orthorhombic Pca2_1 HfO2 with Al and Ti on 12.5% and 6.25% of the cation sites and compensating V_O on 3.12% of the O sites, stress-free, one Hf26Al4Ti2O62 SQS, homogeneous ferroelectric reversal, oxygen shifting across the cation planes via the Pbcm phase; PBEsol (remark: not checked against measurements; the polar phase is strongly distorted); polarisation switching barrier 162.8 meV per formula unit; relative energy of the reversed state (initial state = 0, dopants not redistributed) 34.1 meV per formula unit; ½ΔP on switching, c-axis component 83.4 μC cm⁻²
polar orthorhombic (Pca21) HfO2 with La on 12.5% of the cation sites and Mo on 6.25% of the cation sites, zero stress, single Hf26La4Mo2O64 SQS cell, homogeneous polarization switching with polar and spacer layers interchanged; r2SCAN+rVV10 (remark: not checked against measurements); polarisation switching barrier 25.2 meV per formula unit; relative energy of the reversed state (initial state = 0, dopants not redistributed) 17.0 meV per formula unit; ½ΔP on switching, c-axis component 43.9 μC cm⁻²
cadmium-doped ZrO2 in the polar Pca2_1 phase, Cd on 6.25% of cation sites with compensating V_O on 3.12% of O sites, zero stress, single Zr30Cd2O62 SQS cell, homogeneous polarization switching with polar and spacer layers interchanged; r²SCAN (remark: not checked against measurements); polarisation switching barrier 47.9 meV per formula unit; relative energy of the reversed state (initial state = 0, dopants not redistributed) 38.9 meV per formula unit; ½ΔP on switching, c-axis component 45.9 μC cm⁻²
strontium-doped ZrO2 in the polar Pca2_1 phase, Sr on 3.12% of cation sites with compensating V_O on 1.56% of O sites, (001)-oriented film at -3% epitaxial strain, biaxial, one Zr31SrO63 special quasirandom structure, uniform switching through the Pbcm phase, oxygen ions passing through the cation planes; r2SCAN+rVV10 (remark: not checked against measurements); polarisation switching barrier 98.1 meV per formula unit; relative energy of the reversed state (initial state = 0, dopants not redistributed) -0.1 meV per formula unit; ½ΔP on switching, c-axis component 61.5 μC cm⁻²